Calculated properties

HSE12s predicts that BaSrMnWO₆ (F-43m) (remark: doubtful: the cell and its end members may not have kept one structure) has an excess enthalpy over a mechanical mixture of Fm-3m Ba₂MnWO₆ and Fm-3m Sr₂MnWO₆ of 5.294 meV/atom.